Simulation summary

* Bi4HgSe7 (C2/m): r2SCAN+rVV10 modulus of rigidity 17 GPa, Young's modulus E 45 GPa
* Nb3B4 (Immm): r²SCAN modulus of rigidity 215 GPa, Young's modulus E 514 GPa
* HgGeS (P21/m): r²SCAN modulus of rigidity 6 GPa, Young's modulus E 16 GPa
* Zr8C4O3 (C2/m): PBEsol modulus of rigidity 126 GPa, Young's modulus E 315 GPa